Computed values

Na4Fe5O10 (space group P1) by r²SCAN+U → volumetric mass density 4.18 g/cm^3, energy relative to competing phases 28 meV/atom
K3NaFeCl6 (space group C2/m) by r²SCAN+U+rVV10 → volumetric mass density 1.60 g/cm^3, energy relative to competing phases 120 meV/atom; vs observed: K3NaFeCl6 (rinneite, R-3c): density 2.348 g/cm³ (X-ray cell)
ytterbium tantalate (space group C2/c) by r²SCAN → volumetric mass density 9.72 g/cm^3, energy relative to competing phases -53 meV/atom, E_coh 6.90 eV atom⁻¹
Rh5Ir4B (space group P-6m2) by r²SCAN → volumetric mass density 16.25 g/cm^3, energy relative to competing phases 42 meV/atom, E_coh 6.26 eV atom⁻¹, Fermi-level density of states 1.09 per eV per atom
CoAsO4 (space group Cmmm), without spin polarization by r²SCAN+U → volumetric mass density 6.16 g/cm^3
KSrP (space group P63/mmc) by LAK → volumetric mass density 3.09 g/cm^3, energy relative to competing phases 49 meV/atom
Cs2TlCuF6 (space group Fm-3m) by r²SCAN → volumetric mass density 5.85 g/cm^3, energy relative to competing phases 26 meV/atom, E_coh 3.64 eV atom⁻¹
sodium barium orthovanadate (space group P3m1) by r²SCAN+rVV10 → volumetric mass density 4.34 g/cm^3, energy relative to competing phases 21 meV/atom, E_coh 5.67 eV atom⁻¹
SrCaCo2O5 (space group Pmc21) by r²SCAN → volumetric mass density 4.82 g/cm^3, energy relative to competing phases 69 meV/atom, E_coh 5.18 eV atom⁻¹
zinc-blende cobalt monoxide by r²SCAN+rVV10 → volumetric mass density 5.51 g/cm^3, energy relative to competing phases 100 meV/atom, E_coh 5.05 eV atom⁻¹; vs observed: CoO (Fm-3m): density 6.5 g/cm³ (298 K), cohesive energy 911.8 kJ/mol (standard enthalpy of atomisation at 298 K)
HgCdSe2 (space group P3221) by r²SCAN+rVV10 → volumetric mass density 7.64 g/cm^3, energy relative to competing phases 26 meV/atom, E_coh 2.33 eV atom⁻¹
NaMnCrF6 (space group P-421m) by r²SCAN+U → volumetric mass density 3.57 g/cm^3; vs observed: NaMnCrF6 (P321): density 3.52 g/cm³ (single crystal)
NiWO4 (space group Cmcm) by r²SCAN+U → volumetric mass density 6.61 g/cm^3, energy relative to competing phases 72 meV/atom
NaHf2VF11 (space group C2/m) by PBE → volumetric mass density 4.77 g/cm^3, energy relative to competing phases -9 meV/atom, E_coh 5.54 eV atom⁻¹
Na4PdS3 (space group Immm) by optB86b-vdW → volumetric mass density 3.01 g/cm^3, energy relative to competing phases 89 meV/atom
RbSbO3 (space group Pn-3) by r²SCAN+rVV10 → volumetric mass density 5.55 g/cm^3, energy relative to competing phases -57 meV/atom, E_coh 4.24 eV atom⁻¹
LiNbO3 (space group Cm) by r²SCAN → volumetric mass density 2.97 g/cm^3, energy relative to competing phases 125 meV/atom, E_coh 5.98 eV atom⁻¹; vs observed: LiNbO3 (trigonal, R3c): density 4.64 g/cm³ (X-ray density)
thallium hexafluoroaluminate (space group Fm-3m) by r²SCAN → volumetric mass density 7.21 g/cm^3, energy relative to competing phases 17 meV/atom, E_coh 4.22 eV atom⁻¹
CuPtAsS3 (space group P21) by r²SCAN → volumetric mass density 6.98 g/cm^3, E_coh 3.86 eV atom⁻¹, Fermi-level density of states 0.216 per eV per atom
ErPt2Sn (space group P63/mmc) by r²SCAN → volumetric mass density 14.18 g/cm^3, energy relative to competing phases -25 meV/atom, Fermi-level density of states 0.42 per eV per atom
BaMo6S8 (space group R-3) by r²SCAN → volumetric mass density 5.33 g/cm^3, energy relative to competing phases -12 meV/atom, E_coh 5.01 eV atom⁻¹, Fermi-level density of states 0.20 per eV per atom
ScTi8Cl18 (space group P1) by r²SCAN+U+rVV10 → volumetric mass density 2.87 g/cm^3, energy relative to competing phases 18 meV/atom
europium dichloride (space group Fm-3m) by r²SCAN → volumetric mass density 4.42 g/cm^3, energy relative to competing phases 8 meV/atom, E_coh 4.34 eV atom⁻¹; vs observed: EuCl2 (PbCl2 type, Pnma): density 4.9 g/cm³ (298 K, X-ray diffraction)
CsFe2F6 (space group Fd-3m) by r²SCAN → volumetric mass density 4.14 g/cm^3, energy relative to competing phases -31 meV/atom, E_coh 4.43 eV atom⁻¹, Fermi-level density of states 0.45 per eV per atom